## C9CoKNi2ThY3 (space group Pc)
DFT (r2SCAN) results
formation energy: -0.24 eV/atom

## BaSe(100)/Bi4Ge3O12(100) heterojunction
r²SCAN+rVV10 with HSE06 band edges results
valence offset (film less substrate): 2.01 eV
conduction offset (film less substrate): 0.0916 eV